- amorphous indium-gallium oxide (1:2 In:Ga), Ga atom (bonded to 4 O; 3.32 Å from the defect) at interstitial H (charge +1; as a hydroxyl; nearest metals Ga at 2.3 Å, In at 2.7 Å, Ga at 3.1 Å, In at 3.3 Å and Ga at 3.3 Å): r2SCAN meta-GGA (remark: such values missed their lab check; a learned potential made the glass) gallium-71 quadrupolar coupling C_Q 19.5 MHz, η (EFG) 0.69
- amorphous gallium-zinc oxide (2:1 Ga:Zn), Ga atom (bonded to 4 O at 1.84 to 1.88 Å), pristine, quenched model 5: r2SCAN meta-GGA (remark: such values missed their lab check; a learned potential made the glass) gallium-71 quadrupolar coupling C_Q 33.0 MHz, η (EFG) 0.14